| Crystal | Symmetry | Method | Calculated energy band gap [eV] |
|---|---|---|---|
| CsNaSn2Se5 | Cc | HSE06 | 1.67 |